DFT results

Compound & Space group & System & Method & Remark & Substitution energy [eV] \\
\hline
Ag6Zn6Sn & C2/m & Mg substituting for Zn (site 1 of 2), 1 in 12 & DFT-LDA & doubtful: it includes the strain energy of another functional's geometry & -0.09 \\
L12-ordered Au$_{3}$Cu & - & Ga substitutional on Cu (Ga$_\text{Cu}$), substituted fraction x = 1/8 & SCAN+rVV10 & doubtful: it includes the strain energy of another functional's geometry & -0.07 \\
MgHg2Zn3Te6 & P3m1 & Al substituting for Hg (site 2 of 2), 1 in 8 & DFT (PBEsol) & doubtful & 0.01 \\
Sc$_{3}$InS (scandium indium sulfide) & R$\bar{3}$m, #166 & Bi substitutional on In (Bi$_\text{In}$), substituted fraction x = 1/7 & DFT-LDA & doubtful: it includes the strain energy of another functional's geometry & 0.18 \\
FeCuGe4 & Fmmm & Mo substituting for Fe, 1 in 4 & MS2 & doubtful: it includes the strain energy of another functional's geometry & 0.62 \\
AlN (aluminum nitride) & Fm$\bar{3}$m, #225 & As substitutional on N (As$_\text{N}$), substituted fraction x = 1/27 & HSE06 hybrid DFT & doubtful: it includes the strain energy of another functional's geometry & 8.75 \\
orthorhombic LaTaO$_{4}$ & - & Co substitutional on Ta (Co$_\text{Ta}$), substituted fraction x = 1/4 & optB88-vdW & doubtful: it includes the strain energy of another functional's geometry & 9.03 \\
TiMo$_{3}$S$_{4}$Se$_{4}$ & P3m1, #156 & Br substitutional on S (Br$_\text{S}$) (site 1 of 4), substituted fraction x = 1/16 & r²SCAN+D3(BJ)-ATM & - & 1.33 \\
L12 FePd3 & Pm-3m & Ca substituting for Pd, 1 in 24 & HSE06 hybrid DFT & doubtful: it includes the strain energy of another functional's geometry & 0.07 \\
LiYbS$_{2}$ (lithium ytterbium sulfide) & R$\bar{3}$m, #166 & Te substitutional on S (Te$_\text{S}$), substituted fraction x = 1/14 & HSE06 hybrid DFT & doubtful: it includes the strain energy of another functional's geometry & 0.81 \\
NaMgAsO$_{4}$ & I$\bar{4}$, #82 & Ge substitutional on As (Ge$_\text{As}$), substituted fraction x = 1/5 & DFT (PBEsol) & - & 1.69 \\
beta-MoGe$_{2}$ & - & Cd substitutional on Mo (Cd$_\text{Mo}$), substituted fraction x = 1/9 & DFT (PBEsol) & - & 3.11 \\